a single Mo adatom on W(110) with Si in a quarter of its top layer; r2SCAN+rVV10 (remark: the added element's arrangement is assumed); closest W separation at the diffusion saddle point (lowest-barrier hop): 2.38 angstrom; height above the topmost atom of the clean surface at the saddle point of the lowest-barrier hop: 1.84 angstrom; Bader charge at the saddle point of the lowest-barrier hop: 0.03 e; size of the adatom's Hirshfeld spin moment at the activated state of the easiest hop: 0.59 μB